Calculated properties

| crystal | case | theory | remark | Bader charge of the Sc atom [e] | Q_Bader(ligands, total) [e] | displacement of the Sc atom away from the surface [Å] | length of the shortest bond between Sc and a surface atom [Å] | N_b(Sc–surface), remaining |
|---|---|---|---|---|---|---|---|---|
| ScF3(100) at its sixfold site | top Sc atom (originally bonded to 6 F) carrying 2 CO, 1.62 nm² cell | r2SCAN+rVV10 | a state may be metastable | 2.24 | 0.06 | -0.40 | 1.96 | 5 |